First-principles data

* In2GaAl2As5 (space group R3m), (11-20) surface, 4.2 Å film: LDA ionization potential 5.45 eV
* lutetium mononitride (001) surface (space group Fm-3m, No. 225), 11.8 Å thick film: SevenNet-l3i5 (machine-learned potential) γ_surf 1.15 J m⁻²
* CdMg3 (111) surface (space group Pm-3m, No. 221), 12.7 Å thick film: GGA-PBEsol average distance from each atom to its closest neighbor 3.103 Å, extent of the slab's atomic coordinates along the surface normal 10.32 Å, min. internuclear distance 3.087 Å
* NiSi (space group Pmmn), (010) surface, 13.1 Å film: r²SCAN DOS within ~0.2 eV of E_F 0.302 states/eV per atom
* Mo2Nb (space group Fmmm, No. 69), Ta substitutional on Nb, 25% Ta-doped: revTPSS DOS within ~0.4 eV of E_F 0.592 states/eV per atom
* Nb2ScYO8 (space group P2, No. 3): GGA-PBEsol a 5.007 Å, cell parameter along the b axis 5.397 Å, unit-cell edge length c 5.155 Å
* Ru3YB2 (space group P6/mmm, No. 191), neutral Ru vacancy, 36-atom supercell, elemental reference states: GGA-PBE (remark: doubtful: it includes the strain energy of another functional's geometry) E_form 2.26 eV
* CoNiAsSb (space group P3m1), (11-20) surface, 7.4 Å film: LDA work function 4.97 eV